DFT results

r2SCAN predicts that TaCo2 intermetallic (space group No. 227) has a net magnetization of 0.99 μB/atom.